Computed values

[DFT-r2SCAN] α-aluminum(III) oxide, hafnium incorporated on the aluminum sublattice neighboring silicon incorporated on the aluminum sublattice, q = -2 (remark: such values missed their lab check, which had only other elements): Al 2p core-electron binding energy shift ΔCEBE referenced to defect-free bulk (initial-state model, mean of 3 atoms at a distance of 3.2 Å from the defect centre) = -0.87 eV, Al 2p EB(defective) − EB(pristine) in the initial-state picture for an atom 3.7 Å from the defect centre = -1.34 eV, Al 2p EB(defective) − EB(pristine) in the initial-state picture for an atom 5.9 Å from the defect centre = -1.03 eV